DFT results

gaseous Ag(Me-amd)⁻, doublet, rearranged, anion of: (N,N'-dimethylacetamidinato)silver by ωB97X-D3(BJ) → shortest silver–nitrogen distance 2.230 angstrom